According to r2SCAN, La2Pt2In (space group Cmmm, No. 65) has a width of the photon-energy range with hyperbolic dispersion of 0.00 eV and a mean interband ε″ (800–2500 nm) of 31.
At the r2SCAN level, Ca3Pd4In4 (space group Immm, No. 71) shows a width of the photon-energy range with hyperbolic dispersion of 0.00 eV and a mean interband ε″ (800–2500 nm) of 38.
At the r2SCAN level, BaSn5 (space group P6/mmm) shows a width of the photon-energy range with hyperbolic dispersion of 0.56 eV and a mean interband ε″ (800–2500 nm) of 46.
At the r2SCAN level, Mg2GaAl3 (space group R-3m) shows a width of the photon-energy range with hyperbolic dispersion of 0.00 eV and a mean interband ε″ (800–2500 nm) of 68.
At the r2SCAN level, Ni4Zn8In (space group I4/mmm, No. 139) shows a width of the photon-energy range with hyperbolic dispersion of 0.00 eV and a mean interband ε″ (800–2500 nm) of 22.
At the r2SCAN level, LaRhCu4 (space group Cmmm) shows a width of the photon-energy range with hyperbolic dispersion of 0.00 eV and a mean interband ε″ (800–2500 nm) of 37.
According to r2SCAN, LaPd5Ga7 (space group Imm2, No. 44) has a width of the photon-energy range with hyperbolic dispersion of 0.00 eV and a mean interband ε″ (800–2500 nm) of 53.
According to r2SCAN, LaYZn2Ga2 (space group P-3m1) has a width of the photon-energy range with hyperbolic dispersion of 0.00 eV and a mean interband ε″ (800–2500 nm) of 29.
According to r2SCAN, La2AuGaAl6 (space group P4mm, No. 99) has a width of the photon-energy range with hyperbolic dispersion of 0.00 eV and a mean interband ε″ (800–2500 nm) of 50.
According to r2SCAN, CaMgIn4 (space group Immm) has a width of the photon-energy range with hyperbolic dispersion of 0.00 eV and a mean interband ε″ (800–2500 nm) of 39.
According to r2SCAN, Ba2ScPd4Sn3 (space group P-4m2) has a width of the photon-energy range with hyperbolic dispersion of 0.00 eV and a mean interband ε″ (800–2500 nm) of 32.
At the r2SCAN level, La2Ni5Si3 (space group Ibam, No. 72) shows a width of the photon-energy range with hyperbolic dispersion of 0.00 eV and a mean interband ε″ (800–2500 nm) of 44.
At the r2SCAN level, Ba2Au6InGe (space group C2/m, No. 12) shows a width of the photon-energy range with hyperbolic dispersion of 0.00 eV and a mean interband ε″ (800–2500 nm) of 41.
At the r²SCAN+U+rVV10 level, K2CrI4 (space group I4/mmm, No. 139) shows a width of the photon-energy range with hyperbolic dispersion of 0.82 eV and a mean interband ε″ (800–2500 nm) of 1.0.
At the r2SCAN level, Sc2Mg3Ni2 (space group Cmmm, No. 65) shows a width of the photon-energy range with hyperbolic dispersion of 0.00 eV and a mean interband ε″ (800–2500 nm) of 42.
At the r2SCAN level, Zr3Ru2Ag (space group P4/mmm, No. 123) shows a width of the photon-energy range with hyperbolic dispersion of 0.00 eV and a mean interband ε″ (800–2500 nm) of 37.
According to r2SCAN, BaLa2In3 (space group P4/mmm) has a width of the photon-energy range with hyperbolic dispersion of 0.00 eV and a mean interband ε″ (800–2500 nm) of 34.
According to r2SCAN, Ba3Mg2Al7 (space group R-3m, No. 166) has a width of the photon-energy range with hyperbolic dispersion of 0.00 eV and a mean interband ε″ (800–2500 nm) of 42.
According to r2SCAN, YMg3Ni8 (space group R3m) has a width of the photon-energy range with hyperbolic dispersion of 0.00 eV and a mean interband ε″ (800–2500 nm) of 45.
At the r2SCAN level, MgAl (space group P4/mmm, No. 123) shows a width of the photon-energy range with hyperbolic dispersion of 0.00 eV and a mean interband ε″ (800–2500 nm) of 18.
According to r2SCAN, Zr10RhSb5 (space group I422, No. 97) has a width of the photon-energy range with hyperbolic dispersion of 0.00 eV and a mean interband ε″ (800–2500 nm) of 45.
According to r2SCAN, PdPt3As (space group Cmcm, No. 63) has a width of the photon-energy range with hyperbolic dispersion of 0.00 eV and a mean interband ε″ (800–2500 nm) of 42.
According to r2SCAN, SrLaPt2Ga2 (space group P-3m1, No. 164) has a width of the photon-energy range with hyperbolic dispersion of 0.00 eV and a mean interband ε″ (800–2500 nm) of 35.
According to r2SCAN, La2CuGa10 (space group I4/mmm, No. 139) has a width of the photon-energy range with hyperbolic dispersion of 0.00 eV and a mean interband ε″ (800–2500 nm) of 43.